crystal & symmetry & case & functional & result \\
\hline
Ti$_4$FeNi intermetallic & - & thin (110)-oriented layer, roughly 8 angstroms thick & GGA-PBEsol & density of states within about 0.2 eV of the Fermi energy 1.150 states/eV per atom \\
NbPtAu intermetallic & Cmcm, orthorhombic & (001) surface, d$_{slab}$ = 11.6 Å & PBEsol+DMFT & largest long-lived d-shell local moment in the paramagnetic state 0.268 μ_B; maximum instantaneous local moment of a d shell 1.796 μ_B; quasiparticle mass renormalisation 1.108 \\
TiV$_5$ intermetallic & C2/m, monoclinic & (110) surface, d$_{slab}$ = 14.5 Å & HSEsol & electron work function 3.89 eV \\
dizirconium carbide & R-3m, rhombohedral & (11-20) surface, d$_{slab}$ = 6.6 Å & r²SCAN & electron work function 3.06 eV \\